Simulation summary

compound	space group	case	functional	remark	electronic density of states near the Fermi level (within about 0.2 eV) [states/eV per atom]
BaMoF₆	R3̄	+3.38% shear strain between [11-20] and [0001]	DFT (PBEsol)	doubtful: the average over energy may be far from the value at the Fermi level itself, and can even change the other way	0.987
HfNbMnFe	F4̄3m	-	PBEsol+SOC	-	0.459